Al2NP (space group R3m) | MACE-MPA-0 (machine-learned potential) | elastic modulus C44 54.93 GPa
CdMgS3Zn (space group P3m1), +1.2% biaxial strain in the (0001) plane | DFT-PBEsol | theoretical band gap 1.5 eV
ordered GeSe0.5Te0.5, freestanding sheet | r²SCAN+rVV10 | length of lattice vector a 4.034 angstrom | b-axis lattice constant 4.350 angstrom | average nearest-neighbor distance ⟨d_NN⟩ 2.614 angstrom | out-of-plane distance between the outermost atoms 8.753 angstrom | shortest Te–neighbor distance in the first coordination shell 2.762 angstrom | largest Te–ligand distance in the first coordination shell 3.474 angstrom
HfSi8TiZr2 (space group Cm), +2.25% shear strain between [001] and [010] | DFT-PBE | density of states within about 0.4 eV of the Fermi energy 0.268 states/eV per atom | total energy per atom referenced to zero strain 2.778 meV atom⁻¹ | shear component of the stress tensor 2.451 GPa
MoReSe4, freestanding sheet, on the lattice of MoReS4 | DFT (LDA) | work function Φ 4.4 eV
CaGaGeH (space group P3m1) | DFT (r2SCAN) | lowest Γ-point phonon frequency excluding acoustic modes (imaginary reported as negative) 142.9 cm⁻¹
Ga4AlP5 (space group Cm), +2% biaxial strain in the (001) plane | DFT-PBE | directional harmonic mean hole mass ⟨1/m_h*⟩⁻¹ 0.218 mₑ | total energy per atom referenced to zero strain 7.440 meV atom⁻¹ | mean biaxial stress (tension positive) 2.876 GPa
BaHfO6SrTi (space group P4/nmm), -1.5% biaxial strain in the (001) plane | DFT (r2SCAN) | V/N 13 Å3/atom